Simulation summary

| compound | symmetry | theory | result |
|---|---|---|---|
| Na2HgSe2 | I4/mmm | HSE06 hybrid DFT | theoretical Eg (direct) 2.307 eV |
| Cs2PbClBr5 | I4mm | DFT (PBEsol) | frequency of the lowest Γ-point optical mode (negative values denote imaginary frequencies) 22.20 1/cm |